{"formula": "cubic Cs2NaBiCl6 (caesium sodium bismuth chloride)", "sg": "Fm-3m", "xc": "DFT (r2SCAN)", "atomization energy per atom [eV atom⁻¹]": 3.11}
{"formula": "orthorhombic Bi2ZnB2O7 (bismuth zinc oxyborate)", "sg": "Pba2", "xc": "DFT (r2SCAN)", "atomization energy per atom [eV atom⁻¹]": 5.09}